Calculations on an ordered monolayer of the carboxylic acid C19H38O2 (R-COOH → RCOO* + ½ H2, R = octadecyl) on clean ruthenium (0001) surface (surface density 5.29 molecules per nm², 1 in each cell) with optB88-vdW on rev-vdW-DF2 geometries (remark: this kind of calculation missed its lab check; such changes were mostly too negative; noisy by about 0.05 eV) yield a coating-induced work function change of -1.76 eV.
With PBEsol on rescaled r2SCAN geometries, we obtain for interstitial Br in Ta2N (P-31m) (most stable site, Br next to 6 Ta and 3 N, host Ta/N displaced off the lattice sites, Br taken from Br2 gas) (remark: not checked against measurements; the lowest interstitial has a host atom off its site, which may take a high barrier to reach; in the undisturbed crystal it would dissolve less, bind to vacancies more strongly and perhaps move faster; the small cell strains the interstitial, raising its energy) a solution energy without ZPE correction of 7.30 eV and a dissolution energy with r2SCAN zero-point correction of 7.34 eV.
Calculations on the gallium-antimony pair (GaSn–SbSn) in tetragonal rutile SnO<sub>2</sub> (charge +1, spin 1/2, about Cs symmetry, nucleus: Sb with 6 O at 1.97 to 2.01 Å, part of the defect, 4.88 Å from the atom with the most spin) with DD-PBE0 on HSE06 geometries (remark: the isotropic part lacks core polarization) yield a ¹²¹Sb isotropic hyperfine parameter a of -0.66 MHz and an anisotropic HFCC A<sub>dip</sub>(¹²¹Sb) (with A∥ = A<sub>iso</sub> + 2A_dip) of 0.16 MHz.
With rev-vdW-DF2//r2SCAN+rVV10, we obtain for the reaction Si-H* + InCl3 → Si-InCl2* + HCl (ligand exchange on a hydrogen-ended surface) on hydrogen-passivated Si(100)-2×1 surface with one H bonded to each dimer Si atom (simulation cell of area 1.18 nm²) (remark: not checked against measurements; other bonds change too) an E<sub>rxn</sub> (non-interacting reactants to non-interacting products) of -0.08 eV, a reaction energy from isolated reactants to adsorbed products (before desorption) of -0.45 eV and a desorption energy E<sub>des</sub> of the gaseous product of 0.37 eV.